Crystal  Symmetry  Functional  Remark  Result
BiOI on GaS  -  HSE06 with r2SCAN's spin-orbit shift  -  calculated energy gap of GaS 3.30 eV; calculated energy gap of BiOI 2.01 eV
Sn2Zn2Sb3N  C2  r2SCAN  -  volume 25.8 Å³ per atom
TaMgN2  P6_3/mmc  r2SCAN  -  bulk elastic modulus 241 GPa
Nb on CdS(000-1)  -  r2SCAN with HSE06 band edges  this method failed a lab check: a barrier's change between two contacts on one III–V crystal; this method failed a lab check: a barrier's change between two nitrides or other such compounds on Si or Ge  n-type Schottky barrier 0.216 eV; p-type Schottky barrier 1.95 eV
cubic Ca(100) on top of cubic YIr2(111), lattice match 3  -  r2SCAN+rVV10  -  work of separation 2.70 J/m^2; shortest interatomic distance across the interface 2.71 Å; contact potential difference -0.698 eV
hexagonal MoSe2(0001) on top of trigonal SnSe2(0001)  -  r2SCAN+rVV10  -  work of separation 0.272 J/m^2; shortest interatomic distance across the interface 3.57 Å; dipole-induced potential shift at the interface -0.202 eV
a-Ba2La2O5 on 4H-SiC  -  r2SCAN  a learned potential made the glass  dielectric film density 5.27 g/cm3; optical dielectric constant of the insulator 3.67
rhombohedral MoS2(0001)/cubic Si(110) heterojunction, lattice match 4  -  r2SCAN+rVV10 with HSE06 band edges  -  band offset VBM(MoS2) − VBM(Si) 0.0103 eV; band offset CBM(MoS2) − CBM(Si) 0.305 eV